{"formula": "tetragonal Al3P2Sb", "sg": "I-4m2, no. 119", "xc": "TASK", "remark": "doubtful", "harmonic mean of the directional hole effective masses [mₑ]": 0.323}